Calculated properties

At the r2SCAN level, B in an interstitial site at the coherent twin boundary with (112) twin plane in Ta in Im-3m, cubic (translated along the interface relative to the ideal geometry) shows a Bader charge of B (on the lowest site in the fault) of -1.66 e, a distance from B to its nearest atom (on the lowest site in the fault) of 2.112 Å, a Bader charge of B (far from the fault) of -1.69 e, a distance from B to its nearest atom (far from the fault) of 2.041 Å and a relaxation volume (far from the fault) of 10.3 Å³.
At the HSE06 on r2SCAN geometries level, a Ga atom (bonded to 4 O; 3.68 Å from the defect) at an O vacancy holding two H (charge 0; as two H on metals; the missing O was bonded to 2 In, 1 Ga and 1 Zn; nearest metals Ga at 1.7 Å, Zn at 2.1 Å, In at 2.5 Å, In at 2.8 Å and Ga at 2.9 Å) in InGaZnO4 (amorphous, low density, 5.53 g/cm³) (remark: such values missed their lab check; a learned potential made the glass) shows a quadrupole coupling C_Q of ⁷¹Ga of -8.1 MHz.
Measurements on Si (Fd-3m) find a defect level below the conduction band of 0.15 eV (for Cu, donor, interstitial Cu). At the HISS level, a copper interstitial defect in c-Si (spin state with total moment 0 μB for defect charge +1 and 1 μB for defect charge 0) (remark: depends on the cell's size; this method missed its lab check) shows a transition level above valence band (+1/0) of 1.32 eV and a transition level below conduction band (+1/0) of 0.10 eV.
According to CCSD(T)//ωB97X-D3(BJ), gaseous TiCl2Br2 (name: dibromodichlorotitanium) (remark: not checked against measurements; a large triples correction) has a vertical electron affinity of 2.28 eV, an adiabatic electron affinity of 2.78 eV and an anion vertical detachment energy of 3.13 eV.
According to LDA on r2SCAN+rVV10 geometries, a free-standing (111) film of 5 cation layers cut from monoclinic (P21/c) Hf0.5Zr0.5O2 (Hf and Zr in alternate planes, with 2 H2O taken up on each face per 49 Å² cell) (remark: the same calculation in r2SCAN+rVV10 missed its lab check) has a surface energy (mean of both faces, relative to the crystal and free H2O at 0 K) of 0.24 J/m² and an energy change from the bare film (per H2O taken up, negative if favorable) of -2.040 eV.
According to RPBE, the N-terminated rock-salt TiN(111) / bcc W(110) junction (layers bottom-up, 9:10 surface cells, max. strain 0.9%, close-packed directions parallel) (remark: the same calculation in r2SCAN missed its lab check; an idealized interface) has a work of adhesion (between the lower TiN and the upper W) of 3.74 J/m².
According to HSE06 on r2SCAN+rVV10 geometries, polar orthorhombic (Pca21) ZrO2 with Cd on 3.12% of the cation sites and compensating vacancies on 1.56% of the O sites (stress-free, one quasi-random Zr31CdO63 cell) (remark: not checked against measurements) has a theoretical band gap (counting any defect levels) of 4.63 eV.
According to PBEsol + non-self-consistent spin-orbit coupling on rescaled r2SCAN geometries, a free-standing 1.85 nm diameter [100] nanowire of IrAl in Pm-3m (60 atoms per repeat, as Al30Ir30) has a density of states at the Fermi level of 0.329 states/(eV atom).
According to rev-vdW-DF2, the reaction Ti(CH3)2Cp2(g) + Si2H6(g) → TiSi2(s) + 2 CpH(g) + C2H4(g) + 3 H2(g) (remark: this method missed its lab check, putting depositions too far uphill) has an electronic reaction energy of 0.71 eV, a reaction free energy with each gas at 1 bar (200 °C) of -1.90 eV, a reaction free energy with each gas at 1 bar (300 °C) of -2.39 eV and a reaction free energy with each gas at 1 bar (400 °C) of -2.88 eV.
According to LAK, D024 Pt3Zr (r2SCAN-relaxed structure) has a product ρλ of resistivity and mean free path (constant mean free path, along a) of 78.5 ×10⁻¹⁶ Ω m², a product ρλ of resistivity and mean free path (constant mean free path, along c) of 39.1 ×10⁻¹⁶ Ω m² and a product ρλ of resistivity and mean free path (constant mean free path, from the conductivity's mean over directions) of 58.8 ×10⁻¹⁶ Ω m².
At the r2SCAN + a Boltzmann size-effect model level, SnTi2C MAX phase ((10-10) surface orientation, in-plane transport direction orthogonal to [-12-10], no grain boundaries, purely diffuse surface scattering) (remark: not checked against measurements; its bulk resistivity comes from a calculation that missed its lab check) shows a thin-film resistivity at 295 K (5 nm thick) of 40.3 μΩ cm, a thin-film resistivity at 295 K (10 nm thick) of 34.9 μΩ cm and a thin-film resistivity at 295 K (20 nm thick) of 31.4 μΩ cm.
According to r2SCAN, the recoil ejection of F from the surface of Si0.5Ge0.5(100)-(2×1), with one H on each dimer atom, then modified (H replaced by F: 0.8 per nm²) (primary knock-on atom F, 0.06 Å deeper than the outermost atom, 1 F–Si bond to the slab, directed along the normal toward vacuum, 1.22 nm² cell, 0 K) (remark: Bader's method divides the host's own bonds unreliably) has a mean Bader charge of the Si bonded to it (before the kick) of 0.84 e.